When cubic caesium hexafluoroaluminate (+0.5% uniaxial strain parallel to [110]) is calculated with PET-MAD-S 1.6 (machine-learned potential), the energy relative to the unstrained cell is 0.035 meV/atom and the uniaxial stress, positive in tension is 0.128 GPa. When a two-dimensional crystal of MoSTe (uniaxial Δa/a0 = +1%, with a the shortest lattice vector) is calculated with PET-MAD-S 1.6 (machine-learned potential), the energy relative to the unstrained cell is 1.045 meV/atom and the uniaxial stress, positive in tension is 0.975 N/m. When WMo6C7 (P-6m2) (+1.6% biaxial strain in the (11-20) plane) is calculated with MACE-MPA-0 (machine-learned potential), the energy relative to the unstrained cell is 11.88 meV/atom and the mean in-plane stress, positive in tension is 11.51 GPa. When monoclinic In5GaP2Sb4 (Cm, No. 8) (under biaxial strain of +2% in the (001) plane) is calculated with PET-MAD-S 1.6+D3(BJ) (machine-learned potential), the energy relative to the unstrained cell is 7.897 meV/atom and the mean in-plane stress, positive in tension is 2.021 GPa. We ran PBEsol+U on BaZnOS (Cmcm) (-1% uniaxial strain along [100]) and found that its energy relative to the unstrained cell is 0.629 meV/atom and its uniaxial stress, positive in tension is -1.074 GPa. We ran MACE-MPA-0 (machine-learned potential) on orthorhombic Ga3AlN2P2 (Cmm2, No. 35) (biaxially strained by +3.6% in the (001) plane, cell otherwise fixed) and found that its energy relative to the unstrained cell is 23.45 meV/atom and its mean in-plane stress, positive in tension is 6.332 GPa. We ran MACE-MPA-0 (machine-learned potential) on orthorhombic AlTaS4 (Cmmm, No. 65) (+2% uniaxial strain parallel to [100]) and found that its energy relative to the unstrained cell is 4.845 meV/atom and its uniaxial stress, positive in tension is 3.697 GPa. When trigonal MgCdZn2O4 (P3m1, No. 156) (biaxially strained by -1.5% in the (0001) plane, cell otherwise fixed) is calculated with PET-OMAD-S (machine-learned potential), the energy relative to the unstrained cell is 4.862 meV/atom and the mean in-plane stress, positive in tension is -4.189 GPa. When rhombohedral Ga3AlO6 (R3, No. 146) (+1.5% uniaxial strain parallel to [0001]) is calculated with GFN1-xTB (tight binding), the energy relative to the unstrained cell is 1.313 meV/atom and the uniaxial stress, positive in tension is 2.711 GPa. When InGaN2 (P3m1) (+3% uniaxial strain along [11-20], other dimensions held) is calculated with MACE-MPA-0 (machine-learned potential), the energy relative to the unstrained cell is 7.414 meV/atom and the uniaxial stress, positive in tension is 5.664 GPa. We ran PBE on monoclinic Na5LiF6 (C2/m, No. 12) (-0.5% uniaxial strain parallel to [100]) and found that its energy relative to the unstrained cell is 0.126 meV/atom and its uniaxial stress, positive in tension is -0.372 GPa. When a two-dimensional crystal of Zr2TaNbS4Se4 (-0.75% equibiaxial in-plane strain) is calculated with PET-OMat-S (machine-learned potential), the energy relative to the unstrained cell is 1.188 meV/atom and the mean in-plane stress, positive in tension is -0.697 N/m. When monoclinic InGa6AlN8 (Cm, No. 8) (+3% uniaxial strain parallel to [100]) is calculated with PET-OMAD-S (machine-learned potential), the energy relative to the unstrained cell is 8.996 meV/atom and the uniaxial stress, positive in tension is 8.183 GPa. We ran PBE on orthorhombic GeSi3O8 (Pmmm, No. 47) (+2.25% shear deformation between [001] and [100]) and found that its energy relative to the unstrained cell is 2.434 meV/atom and its shear stress is 4.078 GPa. When monoclinic neodymium orthotantalate (P2/c, No. 13) (under biaxial strain of -1% in the (010) plane) is calculated with PBEsol (remark: doubtful), the energy relative to the unstrained cell is 2.711 meV/atom. We ran vdW-DF-cx on hexagonal In2SeS (P-6m2, No. 187) (under biaxial strain of +3% in the (0001) plane) and found that its energy relative to the unstrained cell is 11.55 meV/atom and its mean in-plane stress, positive in tension is 1.996 GPa.